crystal; space group; case; theory; remark; result
triclinic Ba10Bi7Sb3O30; P-1, triclinic; self-trapped hole; r2SCAN; no self-trapped carrier was found; self-trapping energy 0.00 eV
tetragonal Mg3BN3(211); P4/mmm, tetragonal; terminated by a half-occupied layer of Mg over Mg and N; r2SCAN; -; direction-averaged surface stress (tensile positive) 0.4 N/m
monoclinic Al2Ge2O7(110); C2/c, monoclinic; terminated by a half-occupied layer of Ge2O2 over O, from the bulk band edges; HSE06; -; ionization potential 8.74 eV
tetragonal AgInS2; -; silver vacancy migration, ion charge: 1, path: the easiest; r2SCAN on a learned potential's paths; -; migration barrier 0.56 eV
Bi2NiCoO6; P21/c; (001) surface, ending in 2 O over NiCo and, on the other side, ending in Bi2O2 over 2 O; r2SCAN; -; "mean surface excess energy per unit area 0.80 J/m²; directionally averaged mean tensile surface stress f 1.4 N/m"
alpha-Al2O3; R-3c, rhombohedral; copper interstitial (Cu(i)); r2SCAN; -; metastable (1+/0) CTL above the VBM 6.81 eV
orthorhombic yttrium cobalt phosphide YCo3P2(011); Pmmn, orthorhombic; terminated by Y2Co over P; r2SCAN; -; vacuum work function 3.02 eV
SrYF5; C2/c; Y on Sr's site; r2SCAN with HSE06 band edges; -; luminescence band width at 300 K for capture of a hole by the defect with charge 0 0.85 eV
β-Si3N4; P6_3/m, hexagonal; oxygen interstitial adjacent to a silicon-on-nitrogen antisite (O(i)–Si(N)); r2SCAN; "Si_N–O_i(+3) can rearrange into a lower defect; the host may rearrange around Si_N–O_i(+3); Si_N–O_i can rearrange into a lower defect"; pairing energy (Si(N)^2+ + O(i)^1+ -> (Si(N)-O(i))^3+, isolated defects minus complex) 4.53 eV
tetragonal strontium niobium oxide Sr3Nb2O7(103); I4/mmm, tetragonal; terminated by a half-occupied layer of O over Sr; r2SCAN; -; γ_surf 1.11 J/m²
DyZn2; Imma; (011) surface, ending in DyZn over Zn; r2SCAN; -; "displacement of surface dysprosium atoms away from the middle of the slab -0.04 Å; displacement of surface zinc atoms away from the middle of the slab -0.23 Å"
Bi4MnS7; C2/m; -; r2SCAN; -; "minimum Mn–S interatomic distance 2.47 Å; minimum Bi–S interatomic distance 2.62 Å"
orthorhombic MnCo3Ga2 intermetallic; Cmmm, orthorhombic; (001) facet, terminated by a half-occupied layer of Co over MnGa2; r2SCAN; -; direction-averaged surface stress (tensile positive) 1.5 N/m
trigonal zirconium molybdenum oxide ZrMo2O8; P-31c, trigonal; -; r2SCAN+rVV10; -; "relaxation strain of the exfoliated layer -1.6 %; interlayer spacing in the crystal 5.70 Å; distance of closest approach between atoms of different layers 2.88 Å"
Li2PtH6; Fm-3m; self-trapped hole; r2SCAN; -; "self-trapping energy 0.90 eV; energy level above the valence band maximum 3.64 eV; lattice deformation energy 2.68 eV; hopping energy barrier E_hop 0.53 eV"
monoclinic lanthanum yttrium oxide LaY7O12; C2/c, monoclinic; lanthanum-on-yttrium antisite (La(Y)), site (0.22, 0.25, 0.72), multiplicity 8, Wyckoff letter f; DD-RSH-CAM; -; "(0/1−) CTL above the VBM 6.14 eV; (0/1−) CTL below the CBM 0.78 eV; (1−/2−) CTL above the VBM 6.85 eV; (1−/2−) CTL below the CBM 0.07 eV"
orthorhombic magnesium platinum silicide MgPtSi(001); Pnma, orthorhombic; terminated by Mg over Si; r2SCAN; -; direction-averaged surface stress (tensile positive) 0.9 N/m
tetragonal barium calcium tungsten oxide Ba2CaWO6(001); I4/m, tetragonal; terminated by CaWO4 over O, from the bulk band edges; HSE06; -; electron affinity 2.04 eV
orthorhombic thulium nickel carbide TmNiC2(011); Amm2, orthorhombic; terminated by Tm over C and, on the other side, terminated by Ni over C; r2SCAN; -; "mean surface excess energy per unit area 2.23 J/m²; directionally averaged mean tensile surface stress f 1.1 N/m"
triclinic iron oxide Fe11O12(010); P-1, triclinic; terminated by Fe3O4 over Fe4O3, from the bulk band edges; r2SCAN+U; -; ionization potential 4.56 eV
rhombohedral BaTiO3(11-20); R3m, rhombohedral; terminated by a half-occupied layer of O over BaTiO, from the bulk band edges; r2SCAN; -; ionization potential 6.23 eV
Ga0.5Al1.5O3; R-3c; random alloy; r2SCAN; -; "mixing enthalpy ΔH_mix 9.0 meV/atom; regular-solution interaction parameter 0.119 eV per shared site; crystallographic density Dx 4.66 g/cc; (V − V_Vegard)/V_Vegard 0.1 %"
baddeleyite-type HfO2; -; fluorine interstitial adjacent to an indium-on-hafnium substitution (F(i)–In(Hf)); HSE06; "In_Hf–F_i(0) can rearrange into a lower defect; the host may rearrange around In_Hf–F_i(0); In_Hf–F_i can rearrange into a lower defect; the host may rearrange around F_i(0); F_i can rearrange into a lower defect"; pairing energy (neutral defects, isolated defects minus complex) 1.76 eV
enargite-type Cu3PS4; -; copper-site vacancy (V(Cu)), Wyckoff site 2a, x = 0, y = 0.15, z = 0; HSE06; -; "(0/1−) CTL above the VBM 0.11 eV; (0/1−) CTL below the CBM 2.13 eV"